Computed values

We ran r2SCAN meta-GGA on Hf3Zn2Ga (P4/mmm) and found that its resistivity at 300 K is 33.2 μΩ cm. We ran GGA-PBEsol on AgCaSiGe$_{2}$ (I4mm, No. 107) and found that its resistivity at 300 K is 27.2 μΩ cm. When white tin (elemental tin) is calculated with r2SCAN meta-GGA, the resistivity at 300 K is 11.4 μΩ cm. In experiments on it, the resistivity is 11.5 μΩ cm (β (white tin), tetragonal, 293 K). When HfNb$_{2}$C$_{3}$ (Immm, No. 71) (in the Nb$_{2}$TiC$_{3}$ lattice) is calculated with GGA-PBEsol, the resistivity at 300 K is 13.7 μΩ cm. We ran GGA-PBEsol on Rh$_{3}$W (P6$_{3}$/mmc, No. 194) and found that its resistivity at 300 K is 19.2 μΩ cm. We ran r2SCAN meta-GGA on ordered PdGe$_{0.4}$Si$_{0.6}$ (P4/mmm, No. 123) (in the Ru$_{5}$Ge$_{2}$Si$_{3}$ lattice) and found that its resistivity at 300 K is 12.9 μΩ cm. When Ca2GaAl (Cmcm) is calculated with GGA-PBEsol, the resistivity at 300 K is 32.6 μΩ cm. We ran r2SCAN meta-GGA on Zn$_{3}$Ca$_{2}$ (Immm, No. 71) and found that its resistivity at 300 K is 18.7 μΩ cm. When Nb$_{2}$Ge$_{3}$ (I4/mmm, No. 139) (in the W$_{2}$Ge$_{3}$ lattice) is calculated with GGA-PBEsol, the resistivity at 300 K is 39.8 μΩ cm. When HfScO (P4/nmm, No. 129) is calculated with r2SCAN meta-GGA, the resistivity at 300 K is 81.6 μΩ cm. We ran GGA-PBEsol on AlWTa (Fmm2, No. 42) and found that its resistivity at 300 K is 30.9 μΩ cm. When Ni$_{3}$Nb (P6$_{3}$/mmc, No. 194) is calculated with GGA-PBEsol, the resistivity at 300 K is 25.3 μΩ cm. When TaWMo2P4 (Pmm2, no. 25) is calculated with GGA-PBEsol, the resistivity at 300 K is 18.9 μΩ cm. We ran GGA-PBEsol on Rh$_{2}$RuHfB (P4/mmm, No. 123) and found that its resistivity at 300 K is 32.3 μΩ cm. When Zn$_{2}$LuSrSi$_{2}$ (P$\bar{3}$m1, No. 164) (in the SrLaZn$_{2}$Si$_{2}$ lattice) is calculated with r2SCAN meta-GGA, the resistivity at 300 K is 67.7 μΩ cm. When TaHfB$_{2}$ (Amm2, No. 38) is calculated with GGA-PBEsol, the resistivity at 300 K is 12.4 μΩ cm.